DFT results

Task: estimate the HSE12s result for Ta4Ga2N in Pbam.
Answer: density of electronic states g(E) within roughly 0.4 eV on either side of the Fermi level 0.304 states/eV per atom